compound; space group; functional; result; experiment
BrLiNiO6; P312; PW91; volume 10.8 Å³ per atom; -
beta-gallium nitride; -; DFT (LDA); formation energy -0.95 eV per atom; GaN (P63mc): formation enthalpy = -37.7 kcal/mol, or -0.817 eV/atom (N2 equilibrium pressure)